First-principles data

1. tetragonal Mn₃Rh (I4/mmm): DFT-r2SCAN interband contribution to ε2 at 0.5 eV 41, interband contribution to ε2 at 0.75 eV 34, interband contribution to ε2 at 1 eV 39, interband contribution to ε2 at 1.25 eV 34, interband contribution to ε2 at 1.5 eV 33, interband contribution to ε2 at 2 eV 29
2. monoclinic Ba₂Ni₂Ge₂N (C2/m): DFT-r2SCAN interband contribution to ε2 at 3 eV 7.7, interband contribution to ε2 at 5 eV 6.3
3. Rh2PtZn8 (Immm): DFT-r2SCAN interband contribution to ε2 at 3 eV 8.6, interband contribution to ε2 at 5 eV 8.8
4. tetragonal CaY₂Bi₂ (P4/mbm): r2SCAN+rVV10 interband contribution to ε2 at 0.5 eV 23, interband contribution to ε2 at 0.75 eV 20, interband contribution to ε2 at 1 eV 17, interband contribution to ε2 at 1.25 eV 19, interband contribution to ε2 at 1.5 eV 14, interband contribution to ε2 at 2 eV 12
5. CuSc2Se4 (Fd-3m): DFT-r2SCAN interband contribution to ε2 at 3 eV 9.6, interband contribution to ε2 at 5 eV 9.5
6. tetragonal Sr₄Pd₄Si (P4₂/n): DFT-r2SCAN interband contribution to ε2 at 3 eV 5.8, interband contribution to ε2 at 5 eV 4.5
7. tetragonal YAg₂Zn₄ (I4/mmm): DFT-r2SCAN interband contribution to ε2 at 3 eV 16, interband contribution to ε2 at 5 eV 5.3
8. rhombohedral Au₆In₂Si (R-3m): DFT-r2SCAN interband contribution to ε2 at 3 eV 9.0, interband contribution to ε2 at 5 eV 4.5
9. orthorhombic Sc₂TaRh₃ (Cmmm): DFT-r2SCAN interband contribution to ε2 at 0.5 eV 67, interband contribution to ε2 at 0.75 eV 38, interband contribution to ε2 at 1 eV 26, interband contribution to ε2 at 1.25 eV 19, interband contribution to ε2 at 1.5 eV 17, interband contribution to ε2 at 2 eV 12
10. orthorhombic Sc₆Rh₂Ag (Immm): DFT-r2SCAN interband contribution to ε2 at 3 eV 10, interband contribution to ε2 at 5 eV 7.4
11. hexagonal ThPtAl (P-62m): DFT-r2SCAN interband contribution to ε2 at 0.5 eV 49, interband contribution to ε2 at 0.75 eV 29, interband contribution to ε2 at 1 eV 31, interband contribution to ε2 at 1.25 eV 32, interband contribution to ε2 at 1.5 eV 34, interband contribution to ε2 at 2 eV 23
12. monoclinic La₄CNCl₂ (P2/m): DFT-r2SCAN interband contribution to ε2 at 3 eV 3.3, interband contribution to ε2 at 5 eV 5.3
13. tetragonal SrCoB (P4/nmm): r2SCAN+rVV10 interband contribution to ε2 at 3 eV 5.5, interband contribution to ε2 at 5 eV 3.6
14. tetragonal Ag₁₂Au₃In (P4/mmm): DFT-r2SCAN interband contribution to ε2 at 3 eV 2.3, interband contribution to ε2 at 5 eV 4.0
15. tetragonal InCrSeF₂ (P4/mmm): DFT-r2SCAN interband contribution to ε2 at 0.5 eV 5.7, interband contribution to ε2 at 0.75 eV 2.6, interband contribution to ε2 at 1 eV 1.7, interband contribution to ε2 at 1.25 eV 2.1, interband contribution to ε2 at 1.5 eV 1.9, interband contribution to ε2 at 2 eV 1.5
16. cubic YMg₂Zn (F-43m): DFT-r2SCAN interband contribution to ε2 at 3 eV 17, interband contribution to ε2 at 5 eV 4.4